First-principles data

monoclinic CsNaPd4As4 [C2/m], (001) surface plane by r2SCAN -> work function 0.85 eV
hexagonal thorium disilicide [P6/mmm], (11-20) surface plane by PBE -> work function 3.69 eV